Calculations on MnPtPd2 [P4/mmm] with hybrid DFT (HSE06) (remark: doubtful: it includes the strain energy of another functional's geometry) yield a ΔEf of -0.52 eV atom⁻¹.
Calculations on orthorhombic MoSnS4 [Pmmn, No. 59] with DFT (LDA) yield a ΔEf of -0.65 eV atom⁻¹.
Calculations on orthorhombic perovskite magnesium metagermanate with r2SCAN+D3(BJ) yield a ΔEf of -2.36 eV atom⁻¹. As measured, MgGeO3 (phase not stated) has a formation enthalpy of -1208.3 kJ/mol (298 K).
Calculations on orthorhombic In5GaAs4Sb2 [Pmm2, No. 25] with PET-MAD-S 1.6 (machine-learned potential) yield a ΔEf of -0.31 eV atom⁻¹.
Calculations on Pb3CdSSe3 [P4mm] with vdW-DF2 yield a ΔEf of -0.60 eV atom⁻¹.
Calculations on rhombohedral SrHfF6 [R-3, No. 148] with DFT (PBEsol) yield a ΔEf of -3.91 eV atom⁻¹.
With r2SCAN+D3(BJ), we obtain for Sn3SSe3Te2 [P3m1] a ΔEf of -0.32 eV atom⁻¹.
With RPA@r2SCAN, we obtain for rhombohedral AlSBr [R3m, No. 160] a ΔEf of -1.43 eV atom⁻¹.
With vdW-DF-C09, we obtain for trigonal Pt2PdMn3 [P3m1, No. 156] (magnetic ordering: ferromagnetic) (remark: doubtful: it includes the strain energy of another functional's geometry) a ΔEf of 0.08 eV atom⁻¹.
With DFT (PBEsol), we obtain for monoclinic Ni2Ti3O8 [C2/m, No. 12] a ΔEf of -2.32 eV atom⁻¹.
With hybrid DFT (HSE06), we obtain for rhombohedral Hf7Co6 [R-3m, No. 166] a ΔEf of 0.03 eV atom⁻¹.
With BLYP, we obtain for rhombohedral Sc4AgNi2Zn [R-3m, No. 166] (remark: doubtful: it includes the strain energy of another functional's geometry) a ΔEf of -0.42 eV atom⁻¹.